First-principles data

Task: estimate the r2SCAN result for tetragonal Ti3Pt2Si [P4/mmm, no. 123] (remark: without LO-TO splitting).
Answer: top zone-centre optical mode 364 cm⁻¹

Task: estimate the PBEsol result for α-Sn [Fd-3m, no. 227].
Answer: N(E) within ~0.4 eV of E_F 0.091 states/eV per atom, isotropic shear modulus μ (Hill approximation) 21.97 GPa, aggregate Young's modulus Y (VRH) 56.10 GPa, C11 62.57 GPa, C12 31.55 GPa and C44 27.74 GPa
When it is measured, the C11 is 69 GPa (semiconducting form), the C12 is 29 GPa (diamond) and the C44 is 36.2 GPa (gray tin). When Sn (I41/amd) is measured, the Young's modulus is 50 GPa (293 K, annealed). When Sn (tetragonal, I41/amd) is measured, the shear modulus is 18.4 GPa.

Q: What does PBEsol give for monoclinic Hg2Zn2Se3Te [Cm, no. 8] (remark: without LO-TO splitting)?
A: The top zone-centre optical mode is 211 cm⁻¹.

Task: estimate the r2SCAN result for orthorhombic Fe2SnGe [Immm, no. 71].
Answer: N(E) within ~0.4 eV of E_F 0.595 states/eV per atom

Task: estimate the HSE06 result for Sr2PdAg [R3m].
Answer: theoretical energy gap 0.0 eV

Q: What does HSE06 give for rhombohedral B3Al2As4Sb [R3m, no. 160] (remark: doubtful)?
A: The average electron effective mass is 0.23 m0.

Task: estimate the PBEsol result for hexagonal Ti3InN2 [P63/mmc, no. 194] (remark: without LO-TO splitting).
Answer: top zone-centre optical mode 577 cm⁻¹

Q: What does SevenNet-l3i5 (machine-learned potential) give for rhombohedral CsKPtH2 [R3m, no. 160]?
A: The C44 is 4.65 GPa, the ν (Hill average) is 0.347, the polycrystalline P-wave velocity is 2.243 km/s, the S-wave velocity of the polycrystalline material is 1.087 km/s and the Debye temperature Θ_D from the average sound velocity is 116.5 K.